Calculations on Zn2ZrGe2 in Cmcm with r2SCAN yield an average interband dielectric loss factor ε″ over the 800–2500 nm band of 42. Calculations on SnCdHgSe4 in I-4 with r2SCAN+rVV10 yield a m_h* (ab plane) of 0.61 m0 and a hole effective mass along the c axis of 0.71 m0. Calculations on Ti2NbAuC in P4/mmm with r2SCAN yield a DOS at E_F of 0.77 per eV per atom. With r2SCAN, we obtain for Co5MnTi6 in Immm a ħω_p of 3.49 eV, a r.m.s. Fermi speed of 3.38 ×10⁵ m/s, a product of electrical resistivity ρ and carrier mean free path λ of 14.9 ×10⁻¹⁶ Ω m², a min. plasma freq. of 3.09 eV, a largest principal plasma frequency of 3.77 eV and a resistivity scaling figure of merit ρλ for the best axis of 13.0 ×10⁻¹⁶ Ω m². With r2SCAN, we obtain for OsNdSi3 in I4mm an interband imaginary permittivity ε″ at 0.5 eV of 9.0, an interband imaginary permittivity ε″ at 0.75 eV of 13, an interband imaginary permittivity ε″ at 1 eV of 31, an interband imaginary permittivity ε″ at 1.25 eV of 30, an interband imaginary permittivity ε″ at 1.5 eV of 25 and an interband imaginary permittivity ε″ at 2 eV of 24. With r2SCAN+rVV10, we obtain for Sn2Bi2Po5 in P-3m1 a formation energy from the elements of -0.15 eV per atom. Calculations on HgCl in I4/mmm with r2SCAN+rVV10 shifted to the HSE06 gap yield an energy at which direct absorption first reaches 1 per micrometre of 3.93 eV, a calculated offset of the absorption onset above the band gap of 0.63 eV, an energy at which direct absorption first reaches 10 per micrometre of 3.96 eV, a direct-transition absorption coefficient α(589 nm) of 0.00 per μm and a photovoltaic efficiency limit of a 0.5 μm film from direct optical transitions of 0.0 %. Calculations on Sn3Sr2O8 in C2/m with r2SCAN yield a mean Bader charge on strontium atoms of 1.66 e, a mean Bader charge on tin atoms of 2.51 e and a mean Bader charge on oxygen atoms of -1.35 e.